DFT results

WC gives a (111)-oriented surface of L12 TiPd$_3$ (film thickness 6.7 Å) a density of states within about 0.2 eV of the Fermi level of 0.480 states/eV per atom. DFT (PBE) predicts that a (11$\bar{2}$0)-oriented surface of trigonal InBPSb in P3m1 (film thickness 3.9 Å) has a surface energy of 0.36 J/m2. DFT (PBEsol) predicts that a (100)-oriented surface of costibite CoSbS in Pmn2$_1$ (film thickness 5.4 Å) has a density of states within about 0.2 eV of the Fermi level of 0.692 states/eV per atom, a spin polarisation near the Fermi level of -32.28 % and a largest spin moment on one atom of 0.528 μB. vdW-DF-C09 gives Cd substituting for Li in LiZnSb in Pmmn (under +0.5% of biaxial strain in the (100) plane, 1 in 8) (remark: doubtful: it includes the strain energy of another functional's geometry) a substitution energy of 1.69 eV. DFT (PBEsol) predicts that a (11$\bar{2}$0)-oriented surface of rhombohedral Au$_2$CuSn$_3$ in R$\bar{3}$c (film thickness 7.4 Å) has a mean distance to the nearest neighbour of 2.647 Å, a distance between the film's outermost nuclei of 5.790 Å and a shortest distance between two atoms of 2.593 Å. DFT (PBE) predicts that a neutral S vacancy (next to 2 Sn and 1 Zr) in a sheet of ZrSn2S6 (27-atom cell) (remark: doubtful) has an electron affinity of 5.40 eV. DFT (LDA) gives the (010) surface of SnGeSiN4 in P21/m (6.2 Å film) an electron affinity of 5.47 eV. In the lab, Cu (Fm-3m) shows a mean surface energy of 1.65 J/m² (solid-vapor). SevenNet-l3i5 (machine-learned potential) predicts that the (111) surface of Cu in Fm-3m (8.3 Å film) has a surface energy of 1.37 J/m2. DFT (r2SCAN) gives monoclinic GaAl$_5$As$_2$P$_4$ in Cm (remark: doubtful: it includes the strain energy of another functional's geometry) an energy of mixing from GaAl5As6 and GaAl5P6 in the C2/m structure of 6.383 meV/atom. DFT (PBEsol) gives a (100)-oriented surface of tetragonal BaPtSi$_3$ in I4mm (film thickness 8.8 Å) a density of states within about 0.2 eV of the Fermi level of 0.422 states/eV per atom. PBE0@PBE gives the (11-20) surface of LiCaAlF6 in P312 (10.0 Å film) an ionization potential of 10.71 eV. PET-OMat-S+D3(BJ) (machine-learned potential) gives a neutral N vacancy (site 4 of 8) in Ge3Si3N8 in Pm (28-atom cell, from the pure elements) a formation energy of 4.20 eV. DFT (r2SCAN) gives a (10$\bar{1}$0)-oriented surface of trigonal InAlAs$_2$ in P$\bar{3}$m1 (film thickness 6.7 Å) a surface energy of 0.57 J/m2. DFT (PBEsol) predicts that a (110)-oriented surface of Heusler ScCu$_2$In in Fm$\bar{3}$m (film thickness 6.7 Å) has a mean distance to the nearest neighbour of 2.703 Å, a distance between the film's outermost nuclei of 4.500 Å and a shortest distance between two atoms of 2.691 Å. optB88-vdW predicts that Na2LiBi3S6 in C2/m has a formation energy of -0.98 eV/atom. DFT (r2SCAN) gives a neutral vacant tellurium site in rhombohedral Cu$_3$TeS$_3$Cl in R3m (calculated in a cell of 32 atoms) a mean outward shift of the defect site's first shell of neighbours of -0.204 Å and a largest shift of a host atom of 0.524 Å. DFT (PBEsol) predicts that a neutral vacant germanium site (site 1 of 2) in tetragonal HfZrGe$_2$O$_8$ in I$\bar{4}$ (calculated in a cell of 24 atoms) has a net spin moment of the cell of 4 μB and a largest spin moment on one atom of 0.589 μB. DFT (PBEsol) predicts that Cd2TeSe in P-4m2 has a volume of 31.2 Å³/atom. DFT (LDA) gives In substituting for Ge (site 1 of 2) in CuGaGe2O6 in R3 (1 in 8) a lattice constant a of 5.005 Å, a lattice constant c of 13.24 Å, a mean distance from the doped site to its 6 nearest neighbours of 2.106 Å and a change in volume per atom of 2.224 %. DFT (PBEsol) predicts that a (001)-oriented surface of cubic MoAl$_{12}$ in Im$\bar{3}$ (film thickness 7.5 Å) has a surface energy of 1.29 J/m2. DFT (PBEsol) predicts that a (11$\bar{2}$0)-oriented surface of hexagonal Sc$_2$CO in P$\bar{6}$m2 (film thickness 7.5 Å) has a surface energy of 1.31 J/m2. DFT (PBE) predicts that a thin (001)-oriented layer of TiSi (ca. 10 Å thick, outermost silicon exchanged for carbon) has a density of states within about 0.2 eV of the Fermi level of 0.717 states/eV per atom. DFT (r2SCAN) gives Cu substituting for Si (next to 3 Co, 6 Si and 1 Ti) in TiCoNiSi6 in P3m1 (1 in 24) a substitution energy of 0.95 eV. DFT (PBE) predicts that a (110)-oriented surface of tetragonal NbMo in I4$_1$/amd (film thickness 6.7 Å) (remark: doubtful: the k-mesh, or the interpolation on it, may be too coarse) has a density of states within about 0.2 eV of the Fermi level of 1.149 states/eV per atom.